Simulation summary

perovskite (SrZrO3)_8 cell with Y occupying 1 and Nb occupying 1 of the Zr positions, most stable configuration found, fully relaxed, P-1 symmetry, pseudocubic a ≤ b ≤ c | PBEsol on r2SCAN+rVV10 geometries (remark: not checked against measurements) | average Born effective charge of Sr along the a axis: 2.44 e | mean Born effective charge Z*_bb of Sr: 2.49 e | average c-axis Born charge of strontium: 2.55 e | average Born effective charge of Zr along the a axis: 5.95 e | mean Born effective charge Z*_bb of Zr: 5.93 e | average c-axis Born charge of zirconium: 5.91 e